When CdSr2Sb2 (Cmc21, No. 36) is calculated with r²SCAN, the elastic Debye temperature is 202.0 K.